An O atom (neighbours Ga at 1.86 Å (which has 4 O), Zn at 2.03 Å (3 O), In at 2.15 Å (6 O), Zn at 2.45 Å (5 O); 3.5 Å from the defect) at an O vacancy with one H 3.7 Å away (charge -1; as H on metal; the missing O was bonded to 2 In and 2 Zn; the metals nearest to the vacant site are Zn at 1.8 Å, In at 2.0 Å, Zn at 2.3 Å, In at 2.7 Å and In at 3.4 Å) in amorphous oxide with a metal composition of In:Ga:Zn = 5:1:6 was studied in DFT (r2SCAN) (remark: such values missed their lab check; a learned potential made the glass; it may ionize in a larger cell; metals trap two of the electrons, and in HSE06 such forms are almost never as stable as charge +1), where its nuclear quadrupole coupling constant C_Q of ¹⁷O equals 4.15 MHz and its η$_Q$ equals 0.73. An O atom (bonded to 3 Ga; 3.75 Å from the defect) at an O vacancy holding two H (charge +2; as one H on metal and a hydroxyl; the missing O was bonded to 2 Ga and 1 Zn; nearest metals Ga at 1.9 Å, Ga at 2.2 Å, Zn at 2.6 Å, Ga at 3.0 Å and Ga at 3.6 Å) in amorphous oxide with a metal composition of In:Ga:Zn = 1:4:1 was studied in HSE06 on r2SCAN geometries (remark: such values missed their lab check; a learned potential made the glass), where its nuclear quadrupole coupling constant C_Q of ¹⁷O equals 6.52 MHz.